{"compound": "gas-phase oxidative addition of SiH4 to RhCl3 to form RhH(SiH3)Cl3", "method": "ωB97X-D3(BJ)", "remark": "a ground state's spin is unsure", "ΔS_TS (298 K, 1 bar, singlet, step 2 of 2, vs. separated reactants) [J/(mol K)]": -157.1, "ZPE correction to the TS enthalpy relative to the isolated reactants (singlet surface, step 2 of 2) [kJ mol⁻¹]": 7.7}
{"compound": "breakdown of CC(O)CO already adsorbed on molybdenum (111) into CCO* and CO*", "method": "r²SCAN+rVV10//rev-vdW-DF2", "remark": "not checked against measurements", "ΔE_rxn (species adsorbed separately) [eV]": -0.59}
{"compound": "HCHO on the mixed cobalt/silicon-terminated CoSi2 (110) surface", "method": "detailed balance with unit sticking on r²SCAN+rVV10//rev-vdW-DF2", "remark": "the same calculation in rev-vdW-DF2 missed its lab check on binding energies", "log10(k_des/s⁻¹) at 200 °C": -5.1, "log10(k_des/s⁻¹) at 300 °C": -1.2, "log10(k_des/s⁻¹) at 400 °C": 1.4}
{"compound": "reaction RhCl(PF3)2* + Si* → Rh(PF3)2* + SiCl* on Si-terminated MnP-type RhSi(011) (axes b < a < c)", "method": "optB88-vdW//rev-vdW-DF2", "remark": "the same calculation in rev-vdW-DF2 missed its lab check; a lower minimum lies just before the saddle", "E_a relative to separately adsorbed reactants [eV]": 0.40}